Computed values

The (0001) surface of Ti3In2 [R-3m] (9.8 Å film) was studied in PBEsol+DMFT, where its maximum dynamically screened moment of a d shell in the paramagnetic state equals 0.473 Bohr magnetons, its largest instantaneous d-electron local moment equals 1.770 Bohr magnetons and its quasi-particle mass in units of the bare band mass equals 1.391.
Within PBEsol+DMFT, tetragonal LaNbMnGe2 [I-4m2] is found to have a maximum dynamically screened moment of a d shell in the paramagnetic state of 2.378 Bohr magnetons and a largest instantaneous d-electron local moment of 2.942 Bohr magnetons.
Within PBEsol+DMFT, a neutral vacant magnesium site in tetragonal MgPt2Ni [P4/mmm] (32-atom supercell) is found to have a maximum dynamically screened moment of a d shell in the paramagnetic state of 0.409 Bohr magnetons and a largest instantaneous d-electron local moment of 1.050 Bohr magnetons.
cubic TiMn2Ge [Fm-3m] was studied in PBEsol+DMFT, where its maximum dynamically screened moment of a d shell in the paramagnetic state equals 1.361 Bohr magnetons and its largest instantaneous d-electron local moment equals 2.387 Bohr magnetons.
Within PBEsol+DMFT, the (110) facet of tetragonal WRu2Zn [P4/mmm] (4.3 Å slab) is found to have a maximum dynamically screened moment of a d shell in the paramagnetic state of 0.150 Bohr magnetons, a largest instantaneous d-electron local moment of 1.520 Bohr magnetons and a quasi-particle mass in units of the bare band mass of 1.148.
Within PBEsol+DMFT, the (010) surface of Ti5V3C2N2 [Cm] (3.4 Å film) is found to have a maximum dynamically screened moment of a d shell in the paramagnetic state of 0.663 Bohr magnetons, a largest instantaneous d-electron local moment of 1.993 Bohr magnetons and a quasi-particle mass in units of the bare band mass of 1.335.
tetragonal NbW2CrN2 [P4mm] was studied in PBEsol+DMFT, where its maximum dynamically screened moment of a d shell in the paramagnetic state equals 0.079 Bohr magnetons, its largest instantaneous d-electron local moment equals 1.800 Bohr magnetons and its quasi-particle mass in units of the bare band mass equals 1.080.
BaCuCrAs2 [I-4m2] was studied in PBEsol+DMFT, where its maximum dynamically screened moment of a d shell in the paramagnetic state equals 2.964 Bohr magnetons and its largest instantaneous d-electron local moment equals 3.374 Bohr magnetons.
Substitutional nickel on the copper site in hexagonal BaCuSn [P-6m2] (1/8 substitution) was studied in PBEsol+DMFT, where its maximum dynamically screened moment of a d shell in the paramagnetic state equals 0.248 Bohr magnetons and its largest instantaneous d-electron local moment equals 0.965 Bohr magnetons.
Br substituting for S (3-fold site) in Ti4GaS8 [F-43m] (3.12% Br) was studied in PBEsol+DMFT, where its maximum dynamically screened moment of a d shell in the paramagnetic state equals 0.378 Bohr magnetons and its largest instantaneous d-electron local moment equals 1.546 Bohr magnetons.
rhombohedral VSnO2 [R-3m] was studied in PBEsol+DMFT, where its maximum dynamically screened moment of a d shell in the paramagnetic state equals 1.976 Bohr magnetons and its largest instantaneous d-electron local moment equals 2.192 Bohr magnetons.
Within PBEsol+DMFT, tetragonal Ir5Co4 [I4/mmm] (remark: not the ground state) is found to have a maximum dynamically screened moment of a d shell in the paramagnetic state of 0.544 Bohr magnetons and a largest instantaneous d-electron local moment of 1.591 Bohr magnetons.
Within PBEsol+DMFT, tetragonal ErTiSi [P4/nmm] is found to have a maximum dynamically screened moment of a d shell in the paramagnetic state of 0.291 Bohr magnetons, a largest instantaneous d-electron local moment of 1.654 Bohr magnetons and a quasi-particle mass in units of the bare band mass of 1.203.
The (100) surface of CoGe [Pnma] (8.0 Å film) was studied in PBEsol+DMFT, where its maximum dynamically screened moment of a d shell in the paramagnetic state equals 0.764 Bohr magnetons, its largest instantaneous d-electron local moment equals 1.551 Bohr magnetons and its quasi-particle mass in units of the bare band mass equals 2.329.
Within PBEsol+DMFT, substitutional iron on the nickel site (5-fold site) in orthorhombic Y2CoNi3As4 [C222] (1/9 substitution) is found to have a maximum dynamically screened moment of a d shell in the paramagnetic state of 0.671 Bohr magnetons and a largest instantaneous d-electron local moment of 1.695 Bohr magnetons.
Within PBEsol+DMFT, cubic V [Im-3m] is found to have a maximum dynamically screened moment of a d shell in the paramagnetic state of 0.348 Bohr magnetons and a largest instantaneous d-electron local moment of 1.930 Bohr magnetons.
Ag substituting for Ti in B2 TiCo [Pm-3m] (1 in 16) was studied in PBEsol+DMFT, where its maximum dynamically screened moment of a d shell in the paramagnetic state equals 0.527 Bohr magnetons and its largest instantaneous d-electron local moment equals 1.624 Bohr magnetons.
Substitutional iron on the gallium site in trigonal V8Ga2C3N3 [P-3m1] (dopant: Fe, 16.7%) was studied in PBEsol+DMFT, where its maximum dynamically screened moment of a d shell in the paramagnetic state equals 2.202 Bohr magnetons and its largest instantaneous d-electron local moment equals 2.561 Bohr magnetons.
cubic K2RuBr6 [Fm-3m] was studied in PBEsol+DMFT, where its maximum dynamically screened moment of a d shell in the paramagnetic state equals 1.751 Bohr magnetons and its largest instantaneous d-electron local moment equals 2.147 Bohr magnetons.
Within PBEsol+DMFT, tetragonal Pt3Ni [I4/mmm] is found to have a maximum dynamically screened moment of a d shell in the paramagnetic state of 0.356 Bohr magnetons, a largest instantaneous d-electron local moment of 1.052 Bohr magnetons and a quasi-particle mass in units of the bare band mass of 1.368.
Within PBEsol+DMFT, substitutional lead on the tin site in hexagonal Mn4SnSb3 [P-6m2] (1/4 substitution) is found to have a maximum dynamically screened moment of a d shell in the paramagnetic state of 2.934 Bohr magnetons and a largest instantaneous d-electron local moment of 3.201 Bohr magnetons.
Within PBEsol+DMFT, orthorhombic FeBiO4 [Cmmm] is found to have a maximum dynamically screened moment of a d shell in the paramagnetic state of 4.660 Bohr magnetons and a largest instantaneous d-electron local moment of 4.694 Bohr magnetons.
A neutral carbon interstitial in cubic Mn3Ir [Pm-3m] (32-atom supercell) was studied in PBEsol+DMFT, where its maximum dynamically screened moment of a d shell in the paramagnetic state equals 3.719 Bohr magnetons and its largest instantaneous d-electron local moment equals 3.856 Bohr magnetons.
trigonal Mo3VS6Se2 [P3m1] was studied in PBEsol+DMFT, where its maximum dynamically screened moment of a d shell in the paramagnetic state equals 0.528 Bohr magnetons and its largest instantaneous d-electron local moment equals 1.836 Bohr magnetons.
monoclinic CoNiCu2 [P2/m] was studied in PBEsol+DMFT, where its maximum dynamically screened moment of a d shell in the paramagnetic state equals 1.118 Bohr magnetons and its largest instantaneous d-electron local moment equals 1.658 Bohr magnetons.
Within PBEsol+DMFT, rhombohedral Rh2NiAl4 [R-3m] is found to have a maximum dynamically screened moment of a d shell in the paramagnetic state of 0.023 Bohr magnetons, a largest instantaneous d-electron local moment of 1.077 Bohr magnetons and a quasi-particle mass in units of the bare band mass of 1.080.
Within PBEsol+DMFT, CoNiCuAl [F-43m] is found to have a maximum dynamically screened moment of a d shell in the paramagnetic state of 0.338 Bohr magnetons and a largest instantaneous d-electron local moment of 1.397 Bohr magnetons.
Within PBEsol+DMFT, substitutional manganese on the platinum site (site 1 of 2) in tetragonal Ti2CrCoPt2Al2 [P-4m2] (1/8 substitution) is found to have a maximum dynamically screened moment of a d shell in the paramagnetic state of 0.866 Bohr magnetons and a largest instantaneous d-electron local moment of 2.148 Bohr magnetons.
orthorhombic NbRhNi [Amm2] was studied in PBEsol+DMFT, where its maximum dynamically screened moment of a d shell in the paramagnetic state equals 0.095 Bohr magnetons and its largest instantaneous d-electron local moment equals 1.739 Bohr magnetons.
Within PBEsol+DMFT, substitutional nickel on the iron site (site 2 of 2) in tetragonal Fe4Pt5Pd [P4/mmm] (dopant: Ni, 12.5%) is found to have a maximum dynamically screened moment of a d shell in the paramagnetic state of 2.777 Bohr magnetons and a largest instantaneous d-electron local moment of 2.945 Bohr magnetons.
Within PBEsol+DMFT, substitutional antimony on the tantalum site in tetragonal Ta2Co [I4/mcm] (1/16 substitution) is found to have a maximum dynamically screened moment of a d shell in the paramagnetic state of 0.094 Bohr magnetons and a largest instantaneous d-electron local moment of 1.440 Bohr magnetons.
Within PBEsol+DMFT, Cu substituting for Fe (next to 4 Fe and 4 Ge) in Fe2CoGe [F-43m] (25% Cu) is found to have a maximum dynamically screened moment of a d shell in the paramagnetic state of 2.454 Bohr magnetons and a largest instantaneous d-electron local moment of 2.668 Bohr magnetons.